Computed values

Task: estimate the DFT-PBEsol result for RbCsAg4P2 (No. 119).
Answer: E_f -0.1 eV per atom

Task: estimate the DFT-PBEsol result for LaInF6 (No. 225).
Answer: E_f -3.3 eV per atom

Task: estimate the vdW-DF3-opt1 result for Au3TaSeTe3 (No. 160).
Answer: E_f -0.2 eV per atom

Q: What does DFT (LDA) give for RbCdBiF6 (No. 149) (remark: doubtful: it includes the strain energy of another functional's geometry)?
A: The E_f is -2.5 eV per atom.

Task: estimate the r2SCAN+D3(BJ)-ATM result for Li2Al2Se3Te (C2) (remark: doubtful: it includes the strain energy of another functional's geometry).
Answer: E_f -1.1 eV per atom

Q: What does SevenNet-l3i5 (machine-learned potential) give for Ba2CuZnO4 (No. 123)?
A: The E_f is -1.8 eV per atom.

Task: estimate the AM05 result for TaNbPt2 (No. 12) (remark: doubtful: it includes the strain energy of another functional's geometry).
Answer: E_f -0.6 eV per atom

Task: estimate the hybrid DFT (HSE06) result for Mg5Se2Te3 (No. 119).
Answer: E_f -1.2 eV per atom

Q: What does r2SCAN+D3(BJ) give for Au2HgCl3I (No. 1) (remark: doubtful: it includes the strain energy of another functional's geometry)?
A: The E_f is -0.4 eV per atom.

Q: What does PET-OMAD-S (machine-learned potential) give for Ga3InAs2Sb2 (No. 25)?
A: The E_f is -0.2 eV per atom.

Q: What does SevenNet-0 (machine-learned potential) give for Sr4SnPbO8 (No. 12)?
A: The E_f is -2.2 eV per atom.

Task: estimate the PET-OMAD-S (machine-learned potential) result for B3AlAsSb3 (P3m1).
Answer: E_f 0.3 eV per atom

Q: What does vdW-DF-C09 give for HgAg2SiS4 (No. 121)?
A: The E_f is -0.4 eV per atom.

Task: estimate the DFT (r2SCAN) result for magnesium sulfate (No. 141).
Answer: E_f -2.1 eV per atom
Measurements on MgSO4 (phase not stated) find a formation enthalpy of -1278 kJ/mol (298 K).

Q: What does r2SCAN+SOC give for SrMg5P4 (No. 164)?
A: The E_f is -1.0 eV per atom.

Task: estimate the hybrid DFT (HSE06) result for thallium hexafluoroarsenate (No. 148).
Answer: E_f -2.3 eV per atom

Task: estimate the DFT-PBEsol result for BaHfN2 (No. 129).
Answer: E_f -1.5 eV per atom

Task: estimate the DFT (LDA) result for Pb4Ge2SeTe5 (P3m1) (remark: doubtful: it includes the strain energy of another functional's geometry).
Answer: E_f -0.3 eV per atom

Q: What does TM give for MgSi2 (No. 166)?
A: The E_f is 0.0 eV per atom.

Q: What does PET-OMAD-S (machine-learned potential) give for TaNbPd4 (No. 47)?
A: The E_f is -0.5 eV per atom.

Q: What does DFT-PBEsol give for LuHfNbO6 (P-31c)?
A: The E_f is -3.2 eV per atom.

Q: What does DFT (LDA) give for zirconium monosilicide (No. 225) (remark: doubtful: it includes the strain energy of another functional's geometry)?
A: The E_f is -0.7 eV per atom.
Measurements on ZrSi (B27, Pnma) find a formation enthalpy of -35.3 kcal/mol, or -0.765 eV/atom (298 K).

Task: estimate the DFT-PBEsol result for VWB4 (No. 71).
Answer: E_f -0.5 eV per atom

Task: estimate the rVV10 result for PbZn2SeTe2 (No. 156).
Answer: E_f -0.3 eV per atom